{"compound": "GdBiSO2", "space_group": "Cm", "method": "HSE06", "largest spin moment on one atom [μB]": 6.847}